Simulation summary

formula; space group; functional; CIELAB lightness; a* coordinate in CIELAB color space; CIELAB b* (+ yellow, − blue); chroma (C*ab)
tetragonal Hf-Tc-In compound Hf3Tc2In; P4/mmm; r²SCAN; 78; 0.00; -1; 1
rhombohedral Sc-Au-Zn compound Sc3Au2Zn7; R-3m; r²SCAN; 74; 7; 4; 8
BaSrAs2; Cm; r2SCAN+rVV10; 63; -1; -3; 3
orthorhombic Lu3Ir2Ge3 (lutetium iridium germanide); Cmcm; r²SCAN; 71; 6; 1; 6
orthorhombic Sr-Au-Al compound SrAu3Al3; Pmmn; r²SCAN; 81; 9; 11; 14
tetragonal Ca-V-Ir compound CaV2Ir2; I4/mmm; r²SCAN; 75; -2; 8; 8
orthorhombic La-Rh-Ga compound LaRh2Ga3; Cmcm; r²SCAN; 77; -1; 10; 10
orthorhombic Eu2CdAs2 (europium cadmium arsenide); Cmc2_1; r2SCAN+rVV10; 64; 1; -6; 6
orthorhombic Mg5Rh6Ge (magnesium rhodium germanide); Immm; r²SCAN; 78; 4; 3; 5
ScGe; Cmcm; r²SCAN; 72; -2; 1; 3
Sc6Pt5Ge; P2/m; r²SCAN; 72; 7; 19; 20
tetragonal Cr-Ni-Cu compound CrNi2Cu; P4/mmm; r²SCAN; 84; 2; 1; 2
tetragonal V-Co-Al compound VCo9Al2; P4/mmm; r²SCAN; 82; 3; 4; 5
hexagonal Mg-Mn-Ni compound Mg2MnNi3; P6_3/mmc; r²SCAN; 80; 3; 5; 5
monoclinic Au-Zn-Sn compound Au6ZnSn; C2/m; r²SCAN; 87; 0.00; 10; 10
cubic Ru-Ga-Sn compound Ru2GaSn; Fm-3m; r²SCAN; 74; -8; 2; 9
hexagonal ZrTaAlC (zirconium tantalum aluminum carbide); P-6m2; r²SCAN; 74; -2; 0.00; 2
monoclinic Sr3Ir2Ge4 (strontium iridium germanide); C2/m; r²SCAN; 70; -2; -1; 2
L21 InAg2Sm; -; r²SCAN; 79; -3; 9; 10
orthorhombic SmRu2B2 (samarium ruthenium boride); Fddd; r²SCAN; 77; 0.00; 5; 5
tetragonal La-Zn compound La8Zn; I4/mmm; r²SCAN; 90; -1; 0.00; 1
orthorhombic La4PdGe (lanthanum palladium germanide); Pmmn; r²SCAN; 80; -3; 3; 4
LaAuZn; P63/mmc; r²SCAN; 83; 1; 12; 12
Sr2Cu3ZnSn4; P-4m2; r²SCAN; 71; 0.00; -5; 5